MoBr3 (C2/m); r²SCAN; largest spin moment on one atom: 2.312 μB
BaSrICl3 (R3m); revTPSS; volume: 35.7 Å³/atom
orthorhombic La₂ZnIn (Pmm2); PET-MAD-S 1.6 (machine-learned potential); shear modulus (Hill average): 13.92 GPa; Young's modulus (Hill average): 37.42 GPa; Poisson's ratio (Hill average): 0.345; longitudinal speed of sound in a polycrystal: 2.940 km/s; transverse speed of sound in a polycrystal: 1.432 km/s; elastic Debye temperature: 157.7 K
D022 TaPd₃, +1.2% uniaxial strain along [100]; PBEsol; lowest optical phonon at the zone centre (negative if imaginary): 127.8 cm⁻¹